DFT results

When TiSnSi (space group P21/m) is calculated with r2SCAN, the formation energy is -0.45 eV per atom.